Calculated properties

Calculations on gaseous Fe(CO)4(PMe3)⁻ (doublet, in loosely held pieces, anion of: tetracarbonyl(trimethylphosphine)iron) with ωB97X-D3(BJ) yield a Hirshfeld atomic charge of Fe of -0.15 e and a Hirshfeld spin population on the Fe atom of 0.83.